[r2SCAN+rVV10] amorphous Zn67Ga25In8 oxide (remark: a learned potential made the glass): electronic contribution to the dielectric constant = 4.05, εs = 13.2
[r2SCAN+rVV10] Ge0.55Si0.45O2 glass (remark: a learned potential made the glass): mass density (ρ) = 2.956 g/cm³, E = 52.345 GPa, mean cation coordination number = 4.010, average distance between bonded atoms = 1.692 Å, energy of formation ΔEf = -2.275 eV atom⁻¹